Computed values

Task: estimate the PBEsol on r2SCAN+rVV10 geometries result for the short-circuited TiN(111)/Pca2_1-Hf0.5Zr0.5O2(001)/TiN(111) heterostructure with each electrode terminated by its Ti plane (8 cation planes thick, ordered alloy, rock-salt TiN strained to the film, abrupt single-domain model, polarization relative to cubic fluorite, 1/2 O removed per outermost cation at the top interface, polarized toward the top interface) (remark: not checked against measurements; the film became distorted at an interface; the reference film became distorted at an interface).
Answer: change in the top electron barrier on going from the stoichiometric to the off-stoichiometric interface 0.03 eV

Task: estimate the RPBE//r2SCAN+rVV10 result for the etch step (*Ge)GeI3 + I(g) → *Ge• + GeI4(g) (I• breaking the last Ge-Ge back bond) on Ge(111) with one H on each top Ge atom (surface unit cell of 1.25 nm²) (remark: not checked against measurements; without the halogen atom's spin-orbit coupling).
Answer: adsorption energy before reaction (negative if bound) -0.20 eV and minimum ΔE_rxn over the sites sampled (separated reactants → separated products) -0.86 eV

Q: What does DD-r2SCAN give for the beryllium–silicon complex (Be(Al)–Si(Al)) in zinc-blende AlAs (F-43m, no. 216) (ground-state configuration in each charge state) (remark: not checked against measurements)?
A: The relaxation volume of the defect with charge 0 is -15.4 Å3, the biaxial strain coefficient of the defect formation energy ((001) plane, tensile positive), lowest value over all orientations, charge state 0 is 78 meV/%, the largest (most positive or least negative) strain derivative of the formation energy among defect orientations, (001) biaxial tension, q = 0 is 80 meV/%, the dE_f/dε for uniaxial stress ∥ [110] (ε > 0 in tension, q = 0, min. over orientations) is 38 meV/% and the rate of change of the formation energy with uniaxial-stress tensile strain along [110], q = 0, highest value over orientations is 40 meV/%.

Task: estimate the HSE06 hybrid DFT result for the silver interstitial in hexagonal CdSe (using elemental reference phases for the atomic chemical potentials) (remark: a lower state may be missing; not checked against measurements).
Answer: defect formation energy with EF halfway between the VBM and CBM 0.54 eV, lowest-formation-energy charge state at midgap 1 e and formation energy at the VBM for charge state +1 -0.25 eV

Q: What does r2SCAN meta-GGA give for an α-In2Se3-type monolayer of AlGaSe2Te with Se-Al-Te-Ga-Se stacking from the bottom (reversed form, fourfold metal above, in the cell of the polar form with fourfold metal below) (remark: not checked against measurements; the polar form is unstable)?
A: The electric potential of the vacuum above relative to the vacuum below is 1.399 V.

Q: What does r2SCAN+rVV10 give for the clean RuO2(110) surface with an adsorbed Au_6 cluster (putative global minimum, unreacted with the surface) (remark: this method missed its lab check; the slab's magnetism may be an artefact)?
A: The cluster binding energy per atom vs. separated adatoms on the surface (positive = bound) is 1.12 eV, the reaction energy for cluster(N) → cluster(N−1) + isolated adatom, all adsorbed is 1.13 eV, the ΔE per atom relative to bulk metal is 0.82 eV, the average binding energy per atom of the supported cluster, free-atom reference (positive = bound) is 3.00 eV, the energy required to break up into separate 4- and 2-atom clusters on the surface is 0.95 eV and the energy required to break up into separate 3- and 3-atom clusters on the surface is 1.33 eV.

Task: estimate the PBEsol on HSE06 geometries result for C on As's site next to a vacancy of As in zinc-blende GaAs (F-43m) (charge -1, spin 1/2, about C1 symmetry, nucleus: As with 4 Ga at 2.44 to 2.51 Å, 2.48 Å from the atom with the most spin) (remark: this charge is never the stable one).
Answer: ⁷⁵As nuclear quadrupole coupling constant 38.9 MHz and atomic spin population (Voronoi partitioning) 0.057 electrons

Task: estimate the HSE06 hybrid DFT result for a Ga atom (bonded to 3 N at 1.87 to 1.88 Å; 2.4 Å from the defect's centre; 3.3 Å into the Al0.25Ga0.75N from the interface at the Ga face (0001) of Al0.25Ga0.75N) at an N vacancy (charge +3; 4.0 Å into the Al0.25Ga0.75N from the interface at the Ga face (0001) of Al0.25Ga0.75N) in a stack of Al0.25Ga0.75N(0001) with an overlayer of Al2O3 (remark: one small model of the interface; the glass has partly ordered).
Answer: ground-state IAO charge of Ga 0.89 e

Task: estimate the HSE06 hybrid DFT result for Y on Hf's site next to a vacancy of O in monoclinic HfO2 (P21/c) (on the O site with 3 Hf neighbours at a mean 2.08 Å, net spin 0 μB at charge +1 and 1 μB at charge 0, in a metastable form at charge 0) (remark: the host also self-traps holes; such energies were too low in their lab check).
Answer: photon energy of vertical emission on hole capture at charge 0, if radiative 2.63 eV and vertical hole photoionization energy of the defect in charge state +1 5.24 eV

Task: estimate the ωB97M-V/SMD//B3LYP-D4 result for the aqueous cleavage of the Si-C bond of Si(OH)F2-CH2SiH3 (a cluster model of SiC or SiCO) by water (helped by ethylenediamine) (3 further explicit waters, etchant at 1 mol/L, associative path) (remark: this method missed its lab check; the change with temperature is unreliable).
Answer: activation free energy at 80 °C (largest rise from the reactants or any earlier minimum) 131.2 kJ/mol and base-10 logarithm of the per-bond Eyring rate in s⁻¹ at 80 °C and an etchant concentration of 1 mol L⁻¹ -6.5

Task: estimate the HSE06 ΔSCF result for a Hf atom (bonded to 7 O at 1.97 to 2.82 Å and 1 Cl at 3.03 Å; bonded to the added Cl; 2.0 Å into the amorphous HfO2 from the interface) at a Ge dangling bond (backed by three Ge) with added Cl (charge 0; 0.2 Å into the amorphous HfO2 from the interface) in a stack of HfO2 on Ge(001) (remark: atoms' shifts narrowly missed their lab check; one small model of the interface; includes a wider rearrangement of the stack; the frozen core made Hf's shifts 21% too large in test molecules).
Answer: Hf 4f binding energy shift with respect to the same atom without the defect 0.13 eV

Task: estimate the r2SCAN on HSE06 geometries result for Al on Ge's site next to a vacancy of O in alpha-quartz GeO2 (P3121) (charge 0, spin 1/2, about C1 symmetry, nucleus: O with 2 Ge at 1.73 to 1.77 Å, 1.77 Å from the atom with the most spin).
Answer: ¹⁷O quadrupolar coupling constant CQ -7.77 MHz and atomic spin population (Voronoi partitioning) 0.083 electrons

Task: estimate the DD-r2SCAN result for the bismuth–antimony complex (Bi(Si)–Sb(Si)) in diamond cubic Si (Fd-3m, no. 227) (overall spin moment 0 μB when the defect charge is +2, 1 μB when it is +1) (remark: the pair isn't bound at some charges; such values missed their lab check).
Answer: emission FWHM at 0 K for electron capture in charge state +2 0.05 eV and emission linewidth at 0 K for hole capture by the +1 charge state 0.06 eV

Task: estimate the r2SCAN meta-GGA result for substitutional nitrogen (N_O) near the interface in an amorphous Al2O3-on-InGaZn4O7 stack, both layers amorphous (at a depth of 0.0 Å in amorphous Al2O3 from interface 1, with 2 Al and 2 Zn nearest neighbors) (remark: one site in one model; a metastable level in HSE06; the glass itself may hold the carrier; not converged with the cell's size; the same calculation in HSE06 missed its lab check).
Answer: Et − Ev (+1/0), a-InGaZn4O7 0.75 eV

Task: estimate the r2SCAN+rVV10 result for the short-circuited TiB2(0001)/Pca2_1-ZrO2(001)/TiB2(0001) heterostructure with each electrode terminated by its B plane (8 cation planes thick, AlB2-type TiB2 strained to fit the film, abrupt single-domain model, polarization counted from cubic fluorite, at the interface that the polarization points toward) (remark: not checked against measurements; the film reconstructed here).
Answer: areal density of contacts between oxygen in the film and boron in the electrode 5.0 per nm², smallest interatomic separation between film-side O and electrode-side B 1.52 Å, average O–B contact length (O in the film, B in the electrode) 1.52 Å, areal density of contacts between zirconium in the film and boron in the electrode 30.0 per nm², smallest interatomic separation between film-side Zr and electrode-side B 2.50 Å and average Zr–B contact length (Zr in the film, B in the electrode) 2.72 Å

Task: estimate the HSE06-D3(BJ) on r2SCAN+rVV10 geometries result for a defect-free freestanding 1H-WSe2 monolayer with one Ar atom on it (in its potential minimum located within the opening) (remark: bonds of the sheet break open; new bonds form within the sheet).
Answer: size of the largest atomic magnetic moment antiparallel to the main moment, integrated over its PAW sphere 0.50 μB, maximum atomic magnetic moment, absolute value integrated over the PAW sphere 0.50 μB and calculated Γ-point energy gap Eg in a supercell with 81 sheet atoms 1.07 eV

Task: estimate the HSE06-D3(BJ)//r2SCAN+rVV10 with a ωB97M-V cluster correction result for the etch step (*NH)SiF2(CH3) + HF(g) + H2O(g) → *NH2 + H2O(g) + SiF3(CH3)(g) (HF breaking the last Si-N back bond, with H2O as the proton's relay) on hydroxylated (101) face of α-cristobalite (SiO2) bearing 4.9 Q³ silanols per nm² (1.63 nm² supercell) (remark: r2SCAN+rVV10 missed its lab check on barriers).
Answer: E_act (adsorbed reactants → TS) 0.68 eV, E(TS) − E(separated reactants) -0.58 eV, activation energy of the reverse reaction starting from the adsorbed products 0.72 eV and overall activation energy (maximum energy rise from any state to any later state, desorption included) 0.84 eV

Task: estimate the LAK on r2SCAN geometries result for the O atom (of those within 4 Å) whose 1s level changes most at an O vacancy (charge 0) in amorphous In-Ga-Zn oxide (In:Ga:Zn = 2:3:1) (remark: such values missed their lab check; a learned potential made the glass; some sites may ionize in a larger cell; some sites include a lasting rearrangement of the glass).
Answer: average absolute ¹⁷O quadrupole coupling constant C_Q for 32 sites 3.79 MHz, 32-site minimum of the magnitude of C_Q = eQV_zz/h for O-17 1.04 MHz, highest absolute value of C_Q(¹⁷O) across 32 sites 5.31 MHz, 1σ spread in the magnitude of C_Q(¹⁷O) across 32 sites 1.05 MHz, absolute value of C_Q(¹⁷O), averaged over the 6 sites with 2 In + 1 Ga coordination 4.07 MHz and ⟨abs(C_Q)⟩ of ¹⁷O over 3 sites bonded to 2 In, 1 Ga and 1 Zn 2.27 MHz

Q: What does RPBE on r2SCAN geometries give for vacancy-mediated migration of platinum in MoN (Pnma, no. 62) (on the Mo site, paired with a V_Mo, axes b < c < a) (remark: not checked against measurements; the perfect host can distort, which makes this less sure; a structure wasn't relaxed in its final electronic state)?
A: The vacancy–solute binding energy, positive for attraction is 0.76 eV.

Q: What does r2SCAN meta-GGA give for polar orthorhombic (Pca21) HfO2 with Ga on 9.38% of the cation sites and V on 9.38% of the cation sites (stress-free, one quasi-random Hf26Ga3V3O64 cell, single domain, axis 1 the long one and 3 along the polarization as counted from fluorite) (remark: not checked against measurements)?
A: The C44 is 77 GPa, the C55 is 18 GPa and the C66 is 77 GPa.

Task: estimate the HSE06 hybrid DFT result for osmium substituting for titanium in rutile TiO2 (P4_2/mnm, no. 136) (charge -1, spin 1/2, about C2h symmetry, nucleus: Ti with 6 O at 1.93 to 2.03 Å, 3.58 Å from the atom with the most spin, mean of 4 alike) (remark: not checked against measurements).
Answer: nuclear quadrupole coupling constant CQ of ⁴⁷Ti -20.2 MHz and quadrupole asymmetry parameter 0.63

Task: estimate the r2SCAN on HSE06 geometries result for the boron–phosphorus complex (B(C)–P(C)) in 4H-SiC (P6_3mc, no. 186) (4H polytype, charge +1, spin 1/2, on the quasi-cubic site of C and the quasi-cubic site of C, about C1 symmetry, nucleus: C with 4 Si at 1.88 to 1.90 Å, 3.07 Å from the atom with the most spin).
Answer: atomic spin population (Voronoi partitioning) 0.073 electrons

Q: What does binary-encounter-Bethe (BEB) theory on G0W0 levels//ωB97X-D3(BJ) give for gaseous GaHMe2 (name: hydridodimethylgallium) (remark: not checked against measurements)?
A: The energy of the electron-impact ionisation cross-section maximum is 72 eV.

Q: What does DFT-LDA give for polar orthorhombic (Pca21) ZrO2 with Zn on 3.12% of the cation sites and compensating vacancies on 1.56% of the O sites ((111) film at +2% biaxial strain, one quasi-random Zr31ZnO63 cell, uniform polarization reversal through the tetragonal structure) (remark: not checked against measurements)?
A: The polarization switching barrier is 12.4 meV per formula unit, the total energy change on polarization reversal with the dopant configuration frozen is 4.5 meV per formula unit and the ½ΔP on switching, c-axis component is 45.7 μC cm⁻².